Simulation summary

Q: What does TASK give for a vacant N site near the interface of Si3N4 on both polar faces of Al0.25Ga0.75N (1.8 Å deep in a-Si3N4 on N-face Al0.25Ga0.75N (000-1), interface 2, 3 Si neighbours) (remark: one site in one model; the glass itself may hold the carrier; the same calculation in HSE06 missed its lab check)?
A: The +3/+2 CTL relative to the Al0.25Ga0.75N VBM is 0.79 eV.